DFT results

| Crystal | Symmetry | Case | Functional | Remark | Result | observed |
|---|---|---|---|---|---|---|
| orthorhombic BaAuIn2Sn | Imm2 | 197Au Mössbauer parameters | DFT (r2SCAN) | - | quadrupole splitting (Au) 0.51 mm/s; field gradient Vzz (Au) 4.23 ×10²¹ V/m²; field gradient's asymmetry (Au) 0.95 | - |
| Li4TiIrO6 | C2 | - | DFT (r2SCAN) | - | sizes of spin moments (with spin-orbit coupling, Ir) 0.30 μB; net spin moment (with spin-orbit coupling) 0.64 μB per formula unit | - |
| monoclinic CaLaPtGe2 | C2/m | neutral V_La, lanthanum-rich environment | DFT (r2SCAN) | ends as Ca on La's site, 4.4 Å from a vacancy of Ca | change of net moment 0.0 μB | - |
| rhombohedral Ca2NpIr3 | R-3m | 193Ir Mössbauer parameters | DFT (r2SCAN) | - | quadrupole splitting (Ir) 8.05 mm/s; field gradient Vzz (Ir) 52.2 ×10²¹ V/m²; field gradient's asymmetry (Ir) 0.01 | - |
| monoclinic Cr(PO4)F | C2/c | - | r²SCAN with spin–orbit coupling | - | orbital moments (spins along [1 0 0.19], Cr) -0.034 μB | - |
| tetragonal Fe2RhPd | P4/mmm | - | DFT (r2SCAN) | - | universal anisotropy index 0.75 | - |
| Ti5Mn4In | P4/mmm | - | r²SCAN with spin–orbit coupling | - | magnetic anisotropy constant -0.0018 MJ/m³; magnetic anisotropy energy -0.0004 meV per magnetic atom | - |
| rhombohedral InAlSb2 | R3m | Mn_In, in the growth environment that most promotes this defect | r²SCAN+rVV10 with HSE06 band edges | further charges may be stable | formation energy with Fermi level in mid gap 0.52 eV | - |
| tetragonal AuZr2O2 | I4/mmm | - | DFT (r2SCAN) | - | field gradient Vzz (Au) 43.3 ×10²¹ V/m²; field gradient's asymmetry (Au) 0.00; quadrupole coupling size (Au) 573 MHz; highest NQR line (Au) 286 MHz | - |
| hexagonal CaHg2 | P6/mmm | - | DFT (r2SCAN) | - | quadrupole coupling size (Hg) 361 MHz; highest NQR line (Hg) 180 MHz | - |
| orthorhombic Ir2S3 | Pbcn | vanadium atom occupying an Ir lattice site | hybrid DFT (HSE06) | - | transition level above valence band (0/-1) 0.74 eV; transition level below conduction band (0/-1) 1.04 eV | - |
| tetragonal Ba5Hf4S13 | I4/mmm | - | r²SCAN with spin–orbit coupling | The undoped crystal's own electrons and holes change the coefficient by 10 μV/K or more up to 10¹⁹ per cm³ at 900 K, and the second set's often at heavier doping and lower temperature too. Those values hang on the gap, and on giving electrons and holes the same relaxation time. r2SCAN usually makes a gap too narrow. HSE06 gives these bands a gap of 1.37 eV | undoped Seebeck coefficient (c, 600 K) 747 μV/K; undoped Seebeck coefficient (c, 900 K) 267 μV/K | - |
| TiGeSe3 | P-1 | - | r²SCAN+rVV10 shifted to the HSE06 gap | - | refractive index at long wavelengths 3.40; electronic permittivity 11.8; refractive index at 589 nm 2.70; birefringence at long wavelengths 1.152; birefringence at 589 nm 0.753; onset of direct absorption at 1 per μm 1.46 eV | - |
| zincblende InP | F-43m | Cl_i | hybrid DFT (HSE06) | - | transition level above valence band (+1/-1) 1.14 eV; transition level below conduction band (+1/-1) 0.28 eV | - |
| LaMg2PtAu | I4mm | 197Au Mössbauer spectrum | DFT (r2SCAN) | - | quadrupole splitting (Au) -2.57 mm/s; field gradient Vzz (Au) -24.2 ×10²¹ V/m²; field gradient's asymmetry (Au) 0.00 | - |
| GaP(100) covered by GaAs(100), coincidence cell 2 | - | - | r²SCAN+rVV10 | - | work of separation 2.52 J/m²; interface dipole -0.12 eV | - |
| Y6FeTe2 | P-62m | - | r²SCAN with spin–orbit coupling | - | magnetic anisotropy constant -0.088 MJ/m³; magnetic anisotropy energy -0.13 meV per magnetic atom | - |
| hexagonal Ti4AuAlN2 | P-6m2 | - | DFT (r2SCAN) | - | field gradient Vzz (Au) -36.0 ×10²¹ V/m²; field gradient's asymmetry (Au) 0.00; quadrupole coupling size (Au) 476 MHz; highest NQR line (Au) 238 MHz | - |
| orthorhombic BaAg2SnS4 | I222 | with r2SCAN cell and atomic positions | evGW0 | - | theoretical band gap 1.90 eV | band gap 1.77 eV (orthorhombic, single crystal) |
| monoclinic AuZn5Ga2 | Cm | - | DFT (r2SCAN) | - | field gradient Vzz (Au) 25.5 ×10²¹ V/m²; field gradient's asymmetry (Au) 0.27; quadrupole coupling size (Au) 337 MHz; highest NQR line (Au) 171 MHz | - |
| CrGeOS | P1 | - | DFT (r2SCAN) | - | nearest neighbours (Ge–O) 1.81 Å; nearest neighbours (Cr–O) 2.00 Å; nearest neighbours (Cr–S) 2.45 Å | - |
| rhombohedral Sr6ScAl(BO3)6 | R-3 | mobile electrons | HSE06 with spin–orbit coupling | The electrons are so heavy that they may hop rather than move in bands, which the calculation assumes | Seebeck coefficient at 300 K (doping 1e+18 per cm³) -792 μV/K; Seebeck coefficient at 300 K (doping 1e+19 per cm³) -594 μV/K; Seebeck coefficient at 300 K (doping 1e+20 per cm³) -395 μV/K; Seebeck coefficient at 300 K (doping 1e+21 per cm³) -191 μV/K | - |
| Cu2CdSiSeS3 | Cm | - | DFT (r2SCAN) | - | rms displacement along one axis at 0 K (Cu) 0.054 Å; rms displacement along one axis at 0 K (Cd) 0.046 Å; rms displacement along one axis at 0 K (Si) 0.048 Å; rms displacement along one axis at 0 K (Se) 0.042 Å; rms displacement along one axis at 0 K (S) 0.050 Å | - |
| monoclinic Y2IrZn | P21/m | - | DFT (r2SCAN) | - | width of hyperbolic range 0.00 eV | - |